With r2SCAN meta-GGA, we obtain for the (301) facet of filled skutterudite CaRu4As12 a specific surface energy of 1.12 J/m². Calculations on the (113) surface of Ti6ON2 in Pnnm with r2SCAN meta-GGA yield a specific surface energy of 2.28 J/m².